transition-state theory on rev-vdW-DF2//r2SCAN+rVV10 (no better than guessing on published processes) run on TiN(100) (bare) versus OH-terminated a-SiO2 at 4.1 per nm², initial uptake of MoOF4 after the inhibitor (dimethylamino)trimethylsilane (100 Pa; a layer with a one-molecule gap in each cell wherever it stays), precursor partial pressure 10 Pa (remark: this method missed its lab check on sticking probabilities; first steps on ideal surfaces, not a film's selectivity; one patch of a glass that a learned potential made; the slab has a lower form; this approach missed its lab check on selectivity) finished: log10 of the uptake rate on TiN(100) over that on SiO2 (250 °C) = 7.2